MnCoSiGe (75% Ge) [#62], statistically disordered mixed crystal / r²SCAN / mean sizes of spin moments in atomic spheres (Mn): 3.49 μB / mean sizes of spin moments in atomic spheres (Co): 0.77 μB / mean sizes of spin moments in atomic spheres (Ge): 0.09 μB / mean sizes of spin moments in atomic spheres (Si): 0.11 μB
Sr3Fe3Nb0.2Sb0.8Si2O14 [#150], statistically disordered mixed crystal / r²SCAN+U / mean sizes of spin moments in atomic spheres (Fe): 3.82 μB / mean sizes of spin moments in atomic spheres (O): 0.11 μB
Cu2VAsO7 [C2/c], random alloy / r²SCAN / mean sizes of spin moments in atomic spheres (Cu): 0.68 μB
Zn0.25Fe0.75Cr2O4 [#227], statistically disordered mixed crystal / r²SCAN+U / mean sizes of spin moments in atomic spheres (Fe): 3.32 μB / mean sizes of spin moments in atomic spheres (Cr): 2.46 μB
SrV0.75Nb0.25O3 [#221], statistically disordered mixed crystal / r²SCAN+U / mean sizes of spin moments in atomic spheres (V): 1.04 μB
Mo0.75Mn0.25O2 [P42/mnm], random alloy / r²SCAN+U / mean sizes of spin moments in atomic spheres (Mn): 3.68 μB / mean sizes of spin moments in atomic spheres (Mo): 0.96 μB
V0.25Mn0.75O2 [#136], statistically disordered mixed crystal / r²SCAN+U / mean sizes of spin moments in atomic spheres (Mn): 2.55 μB / mean sizes of spin moments in atomic spheres (V): 0.78 μB
Zr0.75Mn0.25O2 [#14], statistically disordered mixed crystal / r²SCAN / mean sizes of spin moments in atomic spheres (Mn): 2.45 μB
Ni0.254Pd0.746 [Fm-3m], random alloy / r²SCAN / mean sizes of spin moments in atomic spheres (Pd): 0.30 μB / mean sizes of spin moments in atomic spheres (Ni): 1.16 μB
SrV0.25Nb0.75O3 [#221], statistically disordered mixed crystal / r²SCAN+U / mean sizes of spin moments in atomic spheres (V): 1.80 μB
Fe0.75Y0.25Pd3 [#221], statistically disordered mixed crystal / r²SCAN / mean sizes of spin moments in atomic spheres (Fe): 3.59 μB / mean sizes of spin moments in atomic spheres (Pd): 0.26 μB
Ni0.25Cu0.75Nb2O6 [Pbcn], random alloy / r²SCAN+U / mean sizes of spin moments in atomic spheres (Cu): 0.70 μB / mean sizes of spin moments in atomic spheres (Ni): 1.70 μB
Nb0.75Ti2.25Se4 [P63/m], random alloy / r²SCAN / mean sizes of spin moments in atomic spheres (Ti): 0.49 μB
Mn0.733Zn0.267Ni [#221], statistically disordered mixed crystal / r²SCAN / mean sizes of spin moments in atomic spheres (Mn): 3.70 μB / mean sizes of spin moments in atomic spheres (Ni): 0.89 μB
LuNi0.25Cr0.75O3 [#62], statistically disordered mixed crystal / r²SCAN+U / mean sizes of spin moments in atomic spheres (Cr): 2.29 μB / mean sizes of spin moments in atomic spheres (Ni): 1.48 μB
Fe0.5Zn0.5Ta2O6 [P42/mnm], random alloy / r²SCAN+U / mean sizes of spin moments in atomic spheres (Fe): 3.48 μB